Computed values

Calculations on Nb5Fe in Cmmm (on the lattice of V5Fe) with MACE-MPA-0 (machine-learned potential) yield a lowest ω_opt(Γ) (< 0 if imaginary) of 112.0 1/cm. Calculations on rhombohedral LiYSSe in #160 with PBEsol yield a lowest ω_opt(Γ) (< 0 if imaginary) of 135.7 1/cm, an average high-frequency dielectric constant of 6.729, a directionally averaged long-wavelength refractive index of 2.594 and a linear birefringence (e-ray index minus o-ray index) of -0.243. Calculations on rhombohedral RbAlSe₂ in #166 with PBEsol yield a lowest ω_opt(Γ) (< 0 if imaginary) of 71.38 1/cm, an average high-frequency dielectric constant of 6.201, an isotropic average of the lattice thermal conductivity tensor at room temperature of 2.603 W/m-K, a lattice thermal conductivity κ_⊥ (normal to c) at room temperature of 2.917 W/m-K, a lattice thermal conductivity in the c direction at room temperature of 1.974 W/m-K and a direction-averaged lattice contribution to the thermal conductivity at room temperature with every element isotopically pure of 2.629 W/m-K. Calculations on beta-zirconium molybdate (uniaxially strained by -2.25% along [001], zero transverse strain) with r2SCAN yield a lowest ω_opt(Γ) (< 0 if imaginary) of 66.24 1/cm, an average high-frequency dielectric constant of 4.599 and a directionally averaged long-wavelength refractive index of 2.145. Calculations on tetragonal AuInPd₂ in #123 with HSE06 yield a lowest ω_opt(Γ) (< 0 if imaginary) of 104.7 1/cm. With PBEsol, we obtain for LaTaO4 in I41/amd a lowest ω_opt(Γ) (< 0 if imaginary) of 78.09 1/cm. Calculations on MgZn5Te6 in P3m1 (+1.6% biaxial strain in the (10-10) plane, other dimensions held) with PBEsol yield a lowest ω_opt(Γ) (< 0 if imaginary) of 23.08 1/cm. With PBEsol, we obtain for cubic ordered BaS₀.₇₅Se₀.₂₅ in #221 a lowest ω_opt(Γ) (< 0 if imaginary) of 56.92 1/cm, an average high-frequency dielectric constant of 5.117, an isotropic average of the lattice thermal conductivity tensor at room temperature of 5.021 W/m-K, a direction-averaged lattice contribution to the thermal conductivity at room temperature with every element isotopically pure of 5.045 W/m-K, a directionally averaged long-wavelength refractive index of 2.262 and a linear birefringence (e-ray index minus o-ray index) of 0.000.